Simulation summary

BaH4I2O10·2H2O [C2/c]; r²SCAN; electron effective mass: 0.76 m_0
Cu₂CoSiO₅ [#12]; r2SCAN+U; electron effective mass: 10.00 m_0
KLiSn₂Cl₆ [#1]; r2SCAN+rVV10; electron effective mass: 0.89 m_0
RbLi2AsI6 [R-3]; r2SCAN+rVV10; electron effective mass: 3.10 m_0
K₃Tl₂Br₅ [#12]; r2SCAN+rVV10; electron effective mass: 0.85 m_0
Cs₃V₅O₁₄ [#157]; r²SCAN; electron effective mass: 2.20 m_0
Li4Sr3Ge2N6 [C2/m]; r²SCAN; electron effective mass: 0.38 m_0
LiZrPdGa [#216]; r²SCAN; electron effective mass: 1.10 m_0
BiP3O9 [C2221]; r²SCAN; electron effective mass: 1.30 m_0
Tl2ScInBr6 [R-3]; r2SCAN+rVV10; electron effective mass: 1.00 m_0
C₁₃H₁₀ClNO [#2]; r2SCAN+rVV10; electron effective mass: 6.20 m_0
LaAlTe₃ [#12]; r2SCAN+rVV10; electron effective mass: 0.68 m_0
RbKHfS₃ [#15]; r2SCAN+rVV10; electron effective mass: 1.40 m_0
CaUS₃ [#62]; r²SCAN; electron effective mass: 6.10 m_0
Ba₅(BO₃)₃Cl [#20]; r²SCAN; electron effective mass: 0.70 m_0
LiTl3Pa2Se6 [C2/m]; r2SCAN+rVV10; electron effective mass: 2.00 m_0
NaLuFeO₃ [#63]; r2SCAN+U; electron effective mass: 0.69 m_0
C₁₀H₈I₂N₂Pd [#15]; r2SCAN+rVV10; electron effective mass: 3.30 m_0
Ag₂SiTe₂Se [#36]; r2SCAN+rVV10; electron effective mass: 0.15 m_0
K2Ge(IO3)6 [R-3]; r²SCAN; electron effective mass: 1.30 m_0
Bi2Pt2O7 [Fd-3m]; r²SCAN; electron effective mass: 1.30 m_0
NaAcP₂S₆ [#2]; r²SCAN; electron effective mass: 1.10 m_0
NaSrMnH₆ [#216]; r²SCAN; electron effective mass: 3.40 m_0
CuCoF7 [Imma]; r2SCAN+U; electron effective mass: 2.60 m_0